Calculated properties

Cl4LiTl (C2/m) by rev-vdW-DF2 => shear modulus (Hill average) 9.51 GPa, Young's modulus (Hill average) 24.28 GPa, Poisson's ratio (Hill average) 0.277
ordered Hf0.5Zr0.5RhPdAg (Pmmm), (1+1) SL by PET-OMAD-S (machine-learned potential) => formation energy -0.6 eV per atom
HfZrN2 (P63/mmc) by PET-OMat-S (machine-learned potential) => volume 12 Å³ per atom
AsIrLaRuSi (P4mm), (1+1) SL by optB88-vdW => density of states within about 0.4 eV of the Fermi level 0.478 states/eV per atom
Pt2SnGeO2 (Pc), 1 + 1 superlattice by HSE => density 11.30 g/cm³, mean distance to the nearest neighbour 2.029 Å, lattice constant a 5.670 Å, lattice constant b 5.651 Å, lattice constant c 5.626 Å, β of the conventional cell 90.83 °
NbNiPt (Pmmm), (1+1) SL by rMS-RPBEl (remark: doubtful: it includes the strain energy of another functional's geometry) => formation energy -0.5 eV per atom
GeSiY (I-4m2), (1+1) SL by r²SCAN+SOC => volume 20 Å³ per atom
H2S2Sr, 2D form, bilayer, 180° twist, H on top of H by HSE12s => ionization energy 6.1 eV
CsBaSb (P4/nmm) by HSE => density 4.058 g/cm³, mean distance to the nearest neighbour 3.588 Å, lattice constant a 5.993 Å, lattice constant c 8.931 Å, mean distance from Ba to its 4 nearest neighbours 3.486 Å
MgPb2S2Se2Sn (P21/m), (2+2) SL by HSE => mean distance from Se to its 6 nearest neighbours 2.984 Å, mean distance from S to its 6 nearest neighbours 2.902 Å
S3SnTh (P21/m) by HSE => volume 25 Å³ per atom
Cr2V (I4/mmm) by TM => density of states within about 0.4 eV of the Fermi level 0.639 states/eV per atom
Br2Cl2LiTl (Cm), (1+1) SL by DFT-LDA => shear modulus (Hill average) 11.65 GPa, Young's modulus (Hill average) 30.01 GPa, highest zone-centre vibration of the computed cell 305.0 cm⁻¹, Poisson's ratio (Hill average) 0.288
ZnCdC2N4 (R-3m), 2 + 2 superlattice by r²SCAN => onset of strong absorption (10 per μm) 4.411 eV, reflectance at 589 nm 14.14 %, refractive index at 589 nm 2.205, extinction coefficient at 589 nm 0.000, refractive index at 193 nm 2.008, extinction coefficient at 193 nm 1.200
BiLuO2Y (Cmmm), (1+1) SL by LAK => refractive index at 193 nm 1.304, extinction coefficient at 193 nm 1.344
NTa2Zr (P4/nmm) by AM05 => reflectance at 589 nm 54.90 %, refractive index at 589 nm 2.616, extinction coefficient at 589 nm 3.183, refractive index at 193 nm 1.669, extinction coefficient at 193 nm 2.534